crystal & case & functional & remark & solute binding energy at the most stable site relative to a substitutional site in bulk Ir, negative if bound [eV] \\
\hline
tungsten at the coincidence-lattice interface of iridium (111) with the tantalum-terminated (0001) face of WC-type TaN & one solute per 1.02 nm² of interface, lattice-matched at 16:13 surface cells with a 13.9° twist, mismatch strain of 2.7% and 2.7% taken up by TaN & RPBE & not checked against measurements; an idealized interface, with no sites tried inside the TaN & 0.14 \\
platinum at the Σ5 (210)[001] symmetric tilt grain boundary in fcc iridium & solute concentration at the boundary of 1 atom/0.83 nm² & PBEsol & the same calculation in r2SCAN missed its lab check & -0.47 \\